formula & space group & case & functional & remark & result & experiment \\
\hline
GaSb & - & +1.6% biaxial strain in the (110) plane & DFT-LDA & - & volume 28.4 Å³ per atom & - \\
Ca$_4$HfN$_4$ & P$\bar{1}$, #2 & -1% biaxial strain in the (100) plane & PET-OMat-S (machine-learned potential) & - & volume 16.9 Å³ per atom & - \\
Nb$_4$IrCu$_3$ & P4/mmm, #123 & - & RPBE & - & volume 15.7 Å³ per atom & - \\
Zr2PtNiSi4 & Pm & - & DFT (PBEsol) & - & mean distance from the Zr site to its 10 nearest neighbours 2.849 Å & - \\
ordered Ge$_{0.5}$Si$_{0.5}$O$_2$ & Cmmm, #65 & +0.8% uniaxial strain along [100] & DFT (PBE) & - & hole mass (harmonic mean over directions) 1.294 m_e & - \\
AlN & - & - & DFT-LDA & doubtful & elastic constant C12 144.4 GPa; elastic constant C13 112.7 GPa & C12 149 GPa, C13 98.9 GPa (single crystal, ultrasonic pulse-echo) \\
Sr2BiTaO6 & Pmm2 & - & DFT (PBEsol) & - & longest distance from Sr to its first shell of neighbours 3.079 Å & - \\
ordered Mg$_{0.5}$Zn$_{0.5}$Se & P3m1, #156 & +2.25% uniaxial strain along [11-20], other dimensions held & DFT (PBE) & - & mean electron mass 0.13 electron masses & - \\
ordered PtS$_{0.5}$Se$_{1.5}$ & Cm, #8 & - & DFT (PBE) & doubtful & density of states within about 0.2 eV of the Fermi level 0.161 states/eV per atom & - \\
Ge$_3$Si$_{11}$ & Imm2, #44 & - & r2SCAN+rVV10 & - & hole mass (harmonic mean over directions) 0.199 m_e & - \\
W$_2$CrN$_3$ & P$\bar{6}$m2, #187 & - & DFT (PBE) & not the ground state & volume 9.9 Å³ per atom & - \\
ordered HfSi$_{1.5}$Ge$_{2.5}$ & R3m, #160 & - & DFT (PBE) & - & energy of formation 0.22 eV per atom & - \\
ScGaAl4N6 & Cm & - & HSE06 hybrid DFT & - & calculated smallest direct gap 4.813 eV & - \\
ScInN2 & R-3m & +3% uniaxial strain along [1-100] & HSE06+D3(BJ) & doubtful: it includes the strain energy of another functional's geometry & energy relative to the unstrained cell 25.72 meV/atom & - \\
Cd$_3$PBi & Cmme, #67 & - & PW91 & doubtful & density of states within about 0.2 eV of the Fermi level 0.331 states/eV per atom & - \\
cubic perovskite CsNbO$_3$ & - & - & DFT (PBE) & - & energy relative to the Amm2 structure 164.1 meV/atom & - \\
ordered CdSe$_{0.75}$Te$_{0.25}$ & P3m1, #156 & -1.5% uniaxial strain along [0001] & DFT (PBEsol) & without LO-TO splitting & top optical phonon 194 cm⁻¹ & - \\
ordered Zr$_{0.25}$Hf$_{0.75}$N & C2/m, #12 & - & PET-OMat-S (machine-learned potential) & without LO-TO splitting & top optical phonon 504 cm⁻¹ & - \\
YZn$_3$PAs$_2$ & P$\bar{6}$m2, #187 & - & DFT-LDA & - & energy of formation -0.30 eV per atom & - \\
B$_3$Al$_2$P$_3$As$_2$ & Imm2, #44 & - & HSE06 hybrid DFT & - & calculated band gap 0.90 eV & - \\
AlB$_3$N$_4$ & P3m1, #156 & +2% biaxial strain in the (11-20) plane & HSE06 hybrid DFT & - & calculated smallest direct gap 5.960 eV & - \\
pyrophanite (MnTiO$_3$) & R$\bar{3}$, #148 & -4.5% biaxial strain in the (0001) plane, other dimensions held & r2SCAN meta-GGA & doubtful & mean electron mass 2.25 electron masses & - \\
BaSrZn$_2$O$_2$S$_2$ & Amm2, #38 & -2.25% biaxial strain in the (001) plane, other dimensions held & r2SCAN+rVV10 & - & hole mass (harmonic mean over directions) 0.679 m_e & - \\
Hf2ZrNbO8 & Pmm2 & +1.5% uniaxial strain along [100] & DFT (PBE) & doubtful & density of states within about 0.4 eV of the Fermi level 0.259 states/eV per atom & - \\